Calculated properties

r2SCAN+rVV10 run on C14H15BrN2O (space group P-1) finished: electron effective mass for density of states calculations = 6.3 m_e, effective density of states at the conduction band edge at 300 K = 4e+20 cm⁻³, splitting between the lowest and second-lowest conduction bands = 0.07 eV, hole mass = 22 m_e, mdh* = 13 m_e, NV (300 K) = 1.2e+21 cm⁻³